Calculated properties

* Au4 Ba1 Sn4 (C2/m): DFT (r2SCAN) R at λ = 450 nm 56 %, R at λ = 550 nm 62 %, R at λ = 633 nm 63 %, R at λ = 650 nm 64 %
* O6 Rb3 Tb2 Y1 (C2/m): DFT (r2SCAN) (remark: 4f levels left out) energy above the hull (EAH) 0.0 meV/atom, crystal density 6.10 g/cc